First-principles data

Task: estimate the optB88-vdW result for a Pt-on-Ge substitution in Cr3Ge (space group Pm-3n) (1/8 substitution).
Answer: DOS near EF (about ±0.4 eV) 0.796 states/eV per atom

Task: estimate the LDA result for Y2Co3Al (space group R-3m).
Answer: DOS near EF (about ±0.4 eV) 1.137 states/eV per atom

Q: What does optPBE-vdW give for a neutral Zr self-interstitial in Zr4CO (space group Pnc2) (24-site supercell)?
A: The DOS near EF (about ±0.4 eV) is 0.649 states/eV per atom.

Task: estimate the r2SCAN result for a Mn-on-Ru substitution in SrRu2SiP (space group I4mm) (1/10 substitution).
Answer: DOS near EF (about ±0.4 eV) 0.414 states/eV per atom, spin polarisation of the electronic states near the Fermi level -10.79 %, net spin magnetisation per cell 2.236 μ_B and largest local spin magnetic moment μ_spin 2.593 μ_B

Task: estimate the HSE03 result for a neutral H interstitial in Y2SnC (space group R-3m) (28-atom cell).
Answer: DOS near EF (about ±0.4 eV) 0.274 states/eV per atom

Task: estimate the PBEsol result for a Hg-on-Ga substitution in CuGaSn2O6 (space group R3) (1/4 substitution).
Answer: DOS near EF (about ±0.4 eV) 0.552 states/eV per atom

Task: estimate the AM05+U+SOC result for a Gd-on-Y substitution (next to 2 As and 4 Se) in Y4AsSe3 (space group Pm-3m) (1/16 substitution).
Answer: DOS near EF (about ±0.4 eV) 0.434 states/eV per atom, net spin magnetisation per cell 7.154 μ_B, largest local spin magnetic moment μ_spin 6.892 μ_B and maximum on-site orbital magnetic moment (absolute value) 0.003 μ_B

Task: estimate the PBEsol result for MnFe14Zn (space group Cmmm).
Answer: DOS near EF (about ±0.4 eV) 0.998 states/eV per atom, spin polarisation of the electronic states near the Fermi level 29.41 % and largest local spin magnetic moment μ_spin 2.227 μ_B

Q: What does revTPSS give for Sc substituting for Ru in B2 TiRu (space group Pm-3m) (25% Sc)?
A: The DOS near EF (about ±0.4 eV) is 0.939 states/eV per atom.

Q: What does SOGGA give for a neutral missing Pd atom (site 3 of 4) in Ta2Pd9Ga (space group P4/mmm) (24-site supercell)?
A: The DOS near EF (about ±0.4 eV) is 0.648 states/eV per atom.

Task: estimate the rMS-RPBEl result for a Pb-on-vanadium substitution in paramontroseite VO2 (12.5% Pb substitution).
Answer: DOS near EF (about ±0.4 eV) 0.211 states/eV per atom, spin polarisation of the electronic states near the Fermi level 89.18 %, net spin magnetisation per cell 5 μ_B and largest local spin magnetic moment μ_spin 1.230 μ_B

Task: estimate the MS0 result for MgTiPd (space group P4/nmm) (remark: doubtful).
Answer: DOS near EF (about ±0.4 eV) 0.517 states/eV per atom

Q: What does HSE12s give for a neutral N interstitial in VNi6In (space group P4/mmm) (32-atom cell)?
A: The DOS near EF (about ±0.4 eV) is 0.418 states/eV per atom.

Q: What does LDA give for a neutral Nb vacancy in WNbS4 (space group P-6m2) (24-atom cell)?
A: The DOS near EF (about ±0.4 eV) is 0.266 states/eV per atom.

Q: What does PBEsol give for Sr3BiO6 (space group R-3)?
A: The DOS near EF (about ±0.4 eV) is 1.068 states/eV per atom, the VRH shear modulus G is 34.86 GPa, the polycrystalline Young's modulus (Hill) is 91.26 GPa, the elastic stiffness coefficient c11 is 151.5 GPa, the elastic stiffness coefficient c12 is 74.80 GPa and the elastic stiffness coefficient c13 is 44.66 GPa.

Task: estimate the HSE06 result for a neutral missing Cu atom in Ti5Cu2Al3 (space group P-1) (30-site supercell).
Answer: DOS near EF (about ±0.4 eV) 0.663 states/eV per atom